gaseous MoEtCl4⁻, triplet, anion of: tetrachloro(ethyl)molybdenum by ωB97X-D3(BJ) → minimum Hirshfeld spin population on any Cl atom 0.05, maximum Hirshfeld spin population ρs(Cl) 0.10
amorphous In-Ga-Zn-O (In:Ga:Zn = 1:1:2), O atom (neighbours Zn at 1.87 Å (which has 3 O), Zn at 1.97 Å (4 O), In at 2.05 Å (6 O); 4.19 Å from the defect) at an O vacancy holding one H (charge 0; as H on metal; the missing O was bonded to 1 Ga and 2 Zn; nearest metals Ga at 1.8 Å, Zn at 2.1 Å, Zn at 2.7 Å, Zn at 2.8 Å and Zn at 3.7 Å) by r²SCAN (remark: not checked against measurements; a learned potential made the glass; it may ionize in a larger cell; this form is never the stable one in HSE06) → A_iso(¹⁷O) -58.1 MHz, principal ¹⁷O hyperfine coupling constant of smallest magnitude -46.9 MHz, principal ¹⁷O hyperfine coupling constant of intermediate magnitude -47.5 MHz, ¹⁷O hyperfine principal value (largest in magnitude) -79.8 MHz
P6₃mc phase of ZnO with 2.08% of its zinc atoms replaced by zirconium (8.8×10²⁰ cm⁻³), periodically repeated neutral dopants, lattice constants fixed at the undoped r2SCAN values, no SOC by TASK on r²SCAN geometries (remark: not checked against measurements) → free-electron-to-donor ratio n/ND 2
non-crystalline SiO2 with 4.1 surface OH groups per square nanometer, MoF6 adsorbed on a full inhibitor layer of trimethoxy(propyl)silane (bound by Si(nPr)(OMe)3 + H* → SiC5H13O2* + CH4O; 2.8 per nm²), 1.45 nm² supercell, gas pressure 10 Pa by transition-state theory on optB88-vdW//r²SCAN+rVV10 (remark: not checked against measurements; one patch of a glass that a learned potential made; the slab has a lower form; with estimated vibrations) → log10 of the fractional coverage of physisorbed or chemisorbed intact molecules in equilibrium with the gas at 400 °C, not counting reactions -9.4
solid Ti(C5Me5)(C5H12NO)(Me)2 (C5H12NO has SMILES CN([O-])C(C)(C)C), molecular crystal, space group P21/c, 4 formula units per primitive cell by rev-vdW-DF2 → mass per unit volume 1.192 g/cc, unique-axis length 16.322 angstrom
CHF2CF2 → C2F4 + H (gas phase), parent molecule: 1,1,2,2-tetrafluoroethyl radical by PBE0-D3(BJ)//ωB97X-D3(BJ) (remark: not checked against measurements) → bond dissociation energy at 0 K 2.12 eV
wurtzite AlN doped with 16.7% La on the cation sites, with the dopants aligned in continuous columns along the c axis, relaxed lattice, Al40La8N48 simulation cell, single ferroelectric domain by PBEsol (remark: not checked against measurements) → second-order elastic constant C11 272 GPa, second-order elastic constant C12 129 GPa, second-order elastic constant C13 95 GPa, second-order elastic constant C33 340 GPa, second-order elastic constant C44 76 GPa
H-containing amorphous SiOCN (11 at.% H, simulated as Si40O40N18C10H14), one CH4 molecule, at one cell's bottleneck, in a ring of 11 Si, 2 C, 2 N and 7 O atoms, centred 2.29 Å from the nearest atom of the undisturbed glass, closest contact H to H 1.88 Å by r²SCAN+rVV10 (remark: the glass is a bond-switching model) → hop length d over the migration barrier 7.1 angstrom, max net atomic shift over the hop (glass atoms only) 0.0 angstrom, diffusion barrier of that individual hop from its less stable site, with coarser settings 0.65 eV, energy barrier for that single jump from its lower-energy side at coarser settings 0.66 eV